Simulation summary

tetragonal CuZn2AlSe4 [I-42m] was studied in HSE06, where its theoretical smallest direct band-gap energy E_g,dir equals 2.19 eV, its D_calc equals 4.95 g/cm3 and its energy relative to competing phases equals 1 meV per atom.